Simulation summary

## AlCl on the Al/Rh-terminated (110) surface of RhAl
optB88-vdW//rev-vdW-DF2 results
remark: the same calculation in rev-vdW-DF2 missed its lab check on binding energies
ΔG_ads (harmonic approximation, 200 °C, 10 Pa): -1.78 eV
ΔG_ads (harmonic approximation, 300 °C, 10 Pa): -1.54 eV
ΔG_ads (harmonic approximation, 400 °C, 10 Pa): -1.31 eV

## β-Ga2O3 (space group C2/m), Si on Ga's site, tetrahedral Ga site, charge +1, no free-carrier scattering, 1e20 defects/cm³, averaged over directions
HSE06 (partly with r²SCAN force constants) + T-matrix and Boltzmann transport results
remark: the same calculation in r2SCAN missed its lab check on dopants that give free carriers
κ_lat at room temperature with the defects modeled as pure mass disorder: 15.8 W/m·K